First-principles data

formula	space group	system	theory	remark	result
MoW$_3$Se$_4$Te$_4$	Cm	-	rVV10	doubtful: it includes the strain energy of another functional's geometry	E$_f$ -0.18 eV/atom
NaLiMg2F6	Amm2	-	DFT-PBEsol	-	density 3.054 g/cc; average nearest-neighbor distance ⟨d$_{NN}$⟩ 2.010 Å; a-axis length 7.289 Å; b 2.960 Å; unit cell dimension c 9.705 Å; average distance from Na to its 8 nearest neighbors 2.400 Å
YLaO$_3$	C2/m	(001) surface, 5.7 Å film	vdW-DF-C09	-	IP 4.86 eV
ordered InAs$_{0.5}$Sb$_{0.5}$	P3m1	neutral Sb antisite on the As site (Sb$_\text{As}$), 36-atom cell, from the pure elements	DFT-PBEsol	-	E$_{form}$ 0.19 eV
CaCo2Ge2	I4/mmm	(101) surface, 3.7 Å film	DFT-PBE	-	calculated band gap 0.00 eV
Ti	Fm$\bar{3}$m	-	AM05	-	N(E) within ~0.4 eV of E$_F$ 1.704 states/eV per atom
ordered Sn$_{0.2}$Si$_{0.3}$Ge$_{0.5}$	Cm	-	GFN1-xTB (tight binding)	-	V/N 24.8 Å³ per atom
Al$_3$PAs$_2$	Imm2	neutral missing As atom (V$_\text{As}$), 30-atom cell, from the pure elements	MACE-MPA-0 (machine-learned potential)	-	E$_{form}$ 3.44 eV
GeSi$_2$N$_4$	P2$_1$/m	neutral missing N atom (V$_\text{N}$) (site 2 of 4), 28-atom cell, from the pure elements	DFT-PBE	doubtful: it includes the strain energy of another functional's geometry	E$_{form}$ 5.05 eV
NbTaN	P3m1	(11$\bar{2}$0) surface, 4.6 Å film	DFT-r2SCAN	-	workfunction 3.48 eV
Ce2YO3	P-3m1	-	optB86b-vdW+U	doubtful	N(E) within ~0.4 eV of E$_F$ 0.734 states/eV per atom
ordered Ge$_{0.5}$Si$_{2.5}$N$_4$	I$\bar{4}$	Ga dopant on a Si site (Ga$_\text{Si}$) (site 2 of 2), 1 in 10	RPBE	doubtful: it includes the strain energy of another functional's geometry	ΔE$_{sub}$ 2.92 eV